{"compound": "Zr3NiAl2N", "space_group": "Fd-3m", "method": "r²SCAN", "Drude plasma energy ħΩ_p [eV]": 1.66, "r.m.s. Fermi speed [×10⁵ m/s]": 2.64, "bulk resistivity × electron mean free path [×10⁻¹⁶ Ω m²]": 49.3}